Boltzmann transport with scattering in proportion to the density of states (r²SCAN's bands fitted to HSE06's, with spin-orbit coupling) predicts that BeO [Pnnm] (temperature: 300, bands: hse06, doping: 19) has a Seebeck coefficient at 300 K and an electron concentration of 10¹⁹ cm⁻³ (scattering rate proportional to the DOS) of -186 μV/K and a Seebeck coefficient at 300 K and a hole concentration of 10¹⁹ cm⁻³ (scattering rate proportional to the DOS) of 296 μV/K.

Boltzmann transport with scattering in proportion to the density of states (r²SCAN's bands fitted to HSE06's, with spin-orbit coupling) gives In3AsTe3 [#160] (temperature: 300, bands: hse06, doping: 19) a Seebeck coefficient at 300 K and an electron concentration of 10¹⁹ cm⁻³ (scattering rate proportional to the DOS) of -53 μV/K and a Seebeck coefficient at 300 K and a hole concentration of 10¹⁹ cm⁻³ (scattering rate proportional to the DOS) of 295 μV/K.